At the r2SCAN level, InSiTe3 [No. 148] shows a volume of 32.9 Å³/atom.
According to r2SCAN+rVV10, Rb3BP2 [No. 15] has a density of 2.87 g/cm³, an energy above competing phases of -120 meV/atom and a cohesive energy of 3.19 eV/atom.